Computed values

Calculations on S_Zn× (site 3 of 6) in triclinic Zn6SSe5 (space group No. 1) (24-site supercell, all Δμ = 0 relative to the elemental phases) with LDA (remark: doubtful: it includes the strain energy of another functional's geometry) yield a formation enthalpy of 3.18 eV.
Calculations on a two-dimensional crystal of orthorhombic BiSbS2I2 (space group No. 31) (2L) with PBE+D3(BJ) yield a directional harmonic mean hole mass ⟨1/m_h*⟩⁻¹ of 0.989 mₑ.
Calculations on a (10-10)-oriented surface of trigonal scandium indium nitride (Sc2InN3) (space group No. 164) (t_film = 11.2 Å) with PBE yield a CBM depth below vacuum of 3.41 eV.
Calculations on a (10-10)-oriented surface of trigonal hafnium zirconium nitride (HfZr2N3) (space group No. 164) (t_film = 5.5 Å) with r2SCAN+rVV10 yield a density of states within about 0.2 eV of the Fermi energy of 0.420 states/eV per atom.
With PET-OMAD-S (machine-learned potential), we obtain for a (1 0 0)-oriented surface of orthorhombic hafnium zirconium nitride (HfZrN2) (space group No. 59) (t_film = 6.3 Å) an E_surf of 2.50 J m⁻².
Calculations on a (11-20)-oriented surface of rhombohedral scandium aluminum nitride (Sc3AlN4) (space group No. 166) (t_film = 6.3 Å) with PBE yield a computed energy gap of 1.16 eV.
Calculations on Sn_In in tetragonal yttrium scandium indium nitride (Y2ScInN4) (space group No. 119) (1 out of 4) with PBEsol yield a substitution energy of 0.50 eV.
With revPBE, we obtain for the (11-20) surface of HgZnSeTe (space group R3m) (4.3 Å film) (remark: doubtful: it includes the strain energy of another functional's geometry) an E_surf of 0.09 J m⁻².
With PBE, we obtain for a neutral Ti vacancy in Hf3TiN4 (space group I4/mmm) (32-atom cell) a density of states within about 0.4 eV of the Fermi energy of 0.319 states/eV per atom.
Calculations on the (11-20) surface of TiMoC (space group P3m1) (7.5 Å film) with PBE yield a density of states within about 0.2 eV of the Fermi energy of 0.790 states/eV per atom.
With PBEsol, we obtain for a (1 1 0)-oriented surface of cadmium telluride (CdTe) (t_film = 6.9 Å) an E_surf of 0.30 J m⁻².
With PBEsol, we obtain for Ca_Ag in orthorhombic silver tantalum sulfide (AgTaS3) (space group No. 62) (25% Ca-doped) (remark: doubtful) a net spin magnetisation per cell of 0.161 μB and a largest single-site spin moment (m_max) of 0.082 μB.
With PET-OMat-S (machine-learned potential), we obtain for rhombohedral In2AsSb (space group No. 160) a mean atomic volume of 33.1 Å3/atom.
Calculations on D03 CrFe3 with PET-OMat-S (machine-learned potential) yield a mean atomic volume of 11.3 Å3/atom.
Calculations on P_Se (site 1 of 2) in trigonal SnPtS2Se2 (space group No. 156) (1 out of 8) with PBE (remark: doubtful: it includes the strain energy of another functional's geometry) yield a substitution energy of 1.47 eV.
Calculations on a (11-20)-oriented surface of wurtzite GaSb (t_film = 8.6 Å) with PBE+D3(BJ) yield a valence band maximum below the vacuum level of 4.62 eV. Experimentally, GaSb (F-43m) has an ionisation energy of 4.8 eV (photoemission threshold).